DFT results

ScAu5 (C2/m, No. 12) by DFT (r2SCAN) => smallest gold–gold separation d_min 2.87 Å, shortest Sc–Au bond length 2.90 Å
BaLaAl2Ge (Cmcm, No. 63) by DFT (r2SCAN) => shortest Al–Ge bond length 2.53 Å, smallest aluminum–aluminum separation d_min 2.56 Å, shortest Ba–Ge bond length 3.35 Å, shortest La–Al bond length 3.38 Å
Zr6FeAu2 (P-62m, No. 189) by DFT (r2SCAN) => shortest Zr–Fe bond length 2.54 Å, shortest Zr–Au bond length 2.94 Å
CoFe3Cr2(PO4)6 (R3, No. 146) by r²SCAN+U => shortest P–O bond length 1.51 Å, shortest Co–O bond length 1.89 Å, shortest Fe–O bond length 1.90 Å, shortest Cr–O bond length 2.03 Å
Li2Sr2Al(PO4)3 (P21/c) by DFT (r2SCAN) => shortest P–O bond length 1.52 Å, shortest Al–O bond length 1.84 Å, shortest Li–O bond length 1.89 Å, shortest Sr–O bond length 2.54 Å
YZr4Co5 (P4/mmm) by DFT (r2SCAN) => shortest Zr–Co bond length 2.70 Å, shortest Y–Co bond length 2.97 Å
Na3Li3MgI8 (R-3m) by r²SCAN+rVV10 => shortest Mg–I bond length 2.95 Å, shortest Li–I bond length 3.00 Å, shortest Na–I bond length 3.15 Å
Ti6CrSn2 (P-62m) by DFT (r2SCAN) => shortest Ti–Cr bond length 2.51 Å, shortest Ti–Sn bond length 2.91 Å
EuSi (Cmcm, No. 63) by DFT (r2SCAN) => smallest silicon–silicon separation d_min 2.45 Å, shortest Eu–Si bond length 3.14 Å
K3Pb4Cl12 (Im-3) by r²SCAN+rVV10 => shortest Pb–Cl bond length 2.80 Å, shortest K–Cl bond length 3.13 Å
C5H7FO4 (P21/c, No. 14) by r²SCAN+rVV10 => shortest C–H bond length 1.09 Å, shortest C–O bond length 1.21 Å, shortest C–F bond length 1.38 Å
ZnInCrSe4 (Imma, No. 74) by DFT (r2SCAN) => shortest Zn–Se bond length 2.46 Å, shortest Cr–Se bond length 2.56 Å, shortest In–Se bond length 2.70 Å